Computed values

Crystal; Symmetry; System; Method; Remark; Effective E_f of the defect in stoichiometric material at low T [eV]
Ru2Si; Pnma; Si-site vacancy; RPBE + dilute-defect thermodynamics; not checked against measurements; 2.62
Al3V (vanadium trialuminide); I4/mmm; Al-site vacancy, 2b sublattice of Al, Strukturbericht D0_22; PBEsol + dilute-defect thermodynamics; not checked against measurements; 1.72
TiSi2 (titanium disilicide); Cmcm; Ti-site vacancy; RPBE + dilute-defect thermodynamics; not checked against measurements; 0.79
Cu3Al; Pmmn; Al self-interstitial, in the setting with a < b; RPBE + dilute-defect thermodynamics; "not checked against measurements; a host atom left its site as it relaxed; may not be converged with the cell's size; may depend on the cell's size"; 3.19